Task: estimate the PBE0-D3(BJ) result for the gas-phase reaction Rh(allyl)(C2H4)2 + H2 → RhH(C2H4)2 + propene.
Answer: modulus of the imaginary harmonic frequency of the transition structure 652 cm-1, breaking H-H bond length in the transition state 1.712 Å, r‡(Rh···C), breaking 2.223 Å, C-H distance of the forming bond at the TS 1.817 Å and Rh-H distance of the forming bond at the TS 1.554 Å

Task: estimate the transition-state theory on RPBE//r2SCAN+rVV10 result for the etch step (*O)SiF3 + CF4(g) → *OCF3 + SiF4(g) (CF4 breaking the last Si-O back bond; once the site has reacted with 2 HF) on (101) face of low cristobalite (SiO2) bearing 4.9 F atoms per nm² (periodic slab with a lateral area of 1.63 nm²) (remark: r2SCAN+rVV10 missed its lab check on barriers).
Answer: log10 of the rate of passage through the TS in s⁻¹ per free site from the gas-phase reactant at 1 Torr and 25 °C -74.8, log10 of the rate of passage through the TS in s⁻¹ per free site from the gas-phase reactant at 1 Torr and 250 °C -42.2 and log10 of the rate of passage through the TS in s⁻¹ per free site from the gas-phase reactant at 1 Torr and 600 °C -24.6

Q: What does r2SCAN on r2SCAN+rVV10 geometries give for a C atom (in CO; bonded to O, and to 3 Ru of the surface) of reacted W(CO)6 (split into C5O5W (on Ru) and CO (on Ru)) on bare Ru(0001) (coverage 0.99 per nm²) (remark: other products may be lower)?
A: The C Bader charge (ground state) is 0.66 e, the C Bader charge (core-hole state, incl. hole charge) is -0.03 e and the change in adsorbate Bader electron population from the ground state to the core-hole state (overestimates electron transfer) is 1.15.

Task: estimate the LDA on r2SCAN+rVV10 geometries result for a free-standing (100) film of 6 cation layers cut from polar orthorhombic (Pca21) HfO2 (polar axis c, with 1 HCl taken up on each face per 25 Å² cell) (remark: not checked against measurements).
Answer: surface energy γ (mean of both faces, relative to the crystal and free HCl at 0 K) 0.56 J/m^2, energy measured from the monoclinic (P21/c) bulk and a reservoir of free HCl at 0 K 195.6 meV per cation, E(parent bulk) − E(monoclinic P21/c bulk) 48.6 meV per cation and reaction energy per HCl taken up by the bare film (negative if exothermic) -2.133 eV

Q: What does r2SCAN give for Li on Ti's site in TiSi2 (Fddd) (rich limits set by the pure elements or spontaneous vacancies, ignoring other compounds) (remark: not checked against measurements)?
A: The E_sol(Li), Ti-rich, μ_Li = E_bulk(Li) is 2.83 eV and the E_sol(Li), Si-rich, μ_Li = E_bulk(Li) is 1.24 eV.

Q: What does HSE06 give for the Tl_Si defect in c-silicon (spin-polarized, total moment 1 μB at charge state 0 and 0 μB at charge state -1) (remark: from an extrapolated curve; such values missed their lab check)?
A: The relaxation energy in charge state 0, from the equilibrium geometry of charge state -1 is 0.06 eV and the HR factor, q = 0, starting at the q = -1 geometry is 3.5.

Q: What does r2SCAN ΔSCF on r2SCAN+rVV10 geometries give for a Cl atom (in Cl3Si; bonded to Si; one of 3 alike) of reacted SiCl4 (split into Cl3Si (on O) and Cl (on Zn)) on hydroxylated wurtzite ZnO(0001) (5.6 bridging OH/nm²) (adsorption density 0.92 nm⁻²) (remark: its lab check passed, but had no case like this; the slab has an unscreened polarization field; the slab's own field lowers the top's lines by roughly 0.2 eV against the substrate's; other products may be lower)?
A: The chlorine 2p3/2 ionisation energy referred to the adsorbate-free surface's vacuum level after calibration against a single measured line is 203.59 eV.

Q: What does HSE06 give for an O vacancy near the monoclinic-HfO2(001)/amorphous-SiO2 interface (0.8 Å into monoclinic HfO2 from interface 2, site bonded to 2 Hf) (remark: one site in one model; shallow levels aren't counted)?
A: The lowest-formation-energy charge state at the VBM of monoclinic HfO2 is 2 e and the stable charge state for a Fermi level at the conduction band bottom of monoclinic HfO2 is -1 e.